DFT results

formula; symmetry; case; theory; density of states within about 0.4 eV of the Fermi level [states/eV per atom]
K3TiNb2O9; P-3m1, #164; neutral native oxygen interstitial, supercell of 30 atoms; r2SCAN-L; 0.001
Ca3Cu2Ni2As4; P-3m1; neutral Cu-on-As antisite (4-fold site), 33-atom cell; DFT (r2SCAN); 0.377